crystal, space group, system, functional, remark, result
bare Cu(100) surface, -, "ordered monolayer of the thiol C6H5F9S (R-SH → RS* + ½ H2, R = 1H,1H,2H,2H-perfluorohexyl), 2.25 molecules/nm², 1 per cell", rev-vdW-DF2, this kind of calculation missed its lab check; without the metal adatoms that real thiolates bind; such tilts were far too large, chain tilt θt away from the perpendicular to the surface 69 °
AlI₃* → AlI₂* + I* on the Al-terminated Al₃Ta(110) surface with 3.6 N(CH₃)₂/nm² preadsorbed, -, 1.4 nm² surface supercell, harmonic transition-state theory on optB88-vdW//rev-vdW-DF2, "the same calculation in rev-vdW-DF2 missed its lab check on clean surfaces' barriers; the layer rearranges into a higher form than its reference, and a lower one may exist; it may split as it lands; no saddle, and the path may rise further; may be too fast, as any rise to the separated fragments isn't counted", decadic logarithm of the forward rate coefficient in s⁻¹ at 200 °C 3.0; decadic logarithm of the forward rate coefficient in s⁻¹ at 300 °C 4.6; decadic logarithm of the forward rate coefficient in s⁻¹ at 400 °C 5.8
amorphous Ga-Zn oxide (Ga:Zn = 1:1), -, "O atom (of a hydroxyl; neighbours Ga at 1.88 Å (which has 4 O), Zn at 2.00 Å (5 O); H at 0.966 Å; 0.97 Å from the defect) at interstitial H (charge +1; as a hydroxyl; nearest metals Ga at 2.4 Å, Zn at 2.4 Å, Ga at 3.0 Å, Zn at 3.1 Å and Zn at 3.5 Å)", r2SCAN, "not checked against measurements; a learned potential made the glass; without the cell's charged background, about 0.2 eV higher per unit of positive charge; with the core hole its sign may differ", initial-state O 1s binding energy relative to the average for oxygen in the defect-free film 1.12 eV; initial-state O 1s core-level shift (CLS) from the same atom's binding energy in the pristine structure 0.99 eV
isolated AlN(110) slab of 10 cation planes built from the B1 (Fm-3m) phase, -, "2×2 surface unit cell, area 46 Å², H₂O adsorbed on both sides, 2 on each", r2SCAN+rVV10, not checked against measurements, "cation interlayer relaxation Δd_1,2 vs. bulk (counted from the surface inward, top and bottom averaged) -7.8 %; cation interlayer relaxation Δd_2,3 vs. bulk (counted from the surface inward, top and bottom averaged) 4.9 %; cation interlayer relaxation Δd_3,4 vs. bulk (counted from the surface inward, top and bottom averaged) -1.9 %; cation interlayer relaxation Δd_4,5 vs. bulk (counted from the surface inward, top and bottom averaged) 1.0 %; cation interlayer relaxation Δd_5,6 vs. bulk (counted from the surface inward, top and bottom averaged) -0.8 %"
Pt, Fm3̄m, "(11 1̄ 1) surface plane, non-reconstructed, misoriented from the (100) plane", r2SCAN+rVV10 on rescaled PBEsol geometries, not checked against measurements, surface energy per unit area 2.4 J m⁻²
bare Mo(110), -, "N atom (bonded to C and Mo, and to Mo of the surface; one of 2 alike) of intact adsorbed Mo(NtBu)2(NMe2)2, coverage 0.65 per nm²", r2SCAN on r2SCAN+rVV10 geometries, "at best metastable, as a reacted form is lower", "Bader effective charge of nitrogen in the ground state -1.21 e; net Bader charge of the core-ionized nitrogen atom, core-hole charge included -1.18 e; Bader electrons gained by the adsorbate upon core-hole creation (overestimates the charge transfer) 0.88"
m-ZrO₂, -, "H on the O site, O_3c site, charge state q = +1", HSE06, -, H–Zr distance to the 2nd nearest Zr atom 2.18 angstrom; H–Zr stretching force constant for the 2nd nearest Zr atom 0.2 eV/Å²; H–Zr distance (3rd nearest Zr atom) 2.20 angstrom; k_stretch(H–Zr) for the 3rd nearest Zr 0.3 eV/Å²
amorphous InGaZnO4 with 6.9 OH per nm², -, "reaction O-SnBr3* + H2O → O-SnBr2(OH)* + HBr (co-reactant's ligand exchange; following O-H* + SnBr4 → O-SnBr3* + HBr; the grafted Sn is bonded to three O of the surface), 1.16 nm² cell", r2SCAN+rVV10, one patch of a glass that a learned potential made; other bonds change too, Sn-O bond length of the newly formed bond in the product 2.09 angstrom